Computed values

| crystal | space group | method | result |
|---|---|---|---|
| Ba$_{2}$RuO$_{6}$B | P-42$_{1}$m, No. 113 | r²SCAN | site magnetic moment (max.) 1.22 Bohr magnetons; saturation magnetization 0.00 T; min(E$_{non}$-FM) − E$_{FM}$ -144 meV per magnetic atom |
| orthorhombic MoCaO$_{3}$ | - | r2SCAN+U | theoretical smallest direct gap 1.20 eV |